DFT results

Q: What does HSE give for Ca_Al-Mg_Al in wurtzite aluminum nitride (charge -1, spin 1/2, about Cs symmetry, nucleus: Al with 4 N at 1.88 to 1.90 Å, 3.22 Å from the atom with the most spin) (remark: the isotropic part lacks core polarization)?
A: The aluminum-27 A-tensor principal value closest to zero is 0.46 MHz, the aluminum-27 A-tensor principal value ranked second by magnitude is 0.57 MHz and the largest-magnitude principal value of the ²⁷Al hyperfine tensor is 2.54 MHz.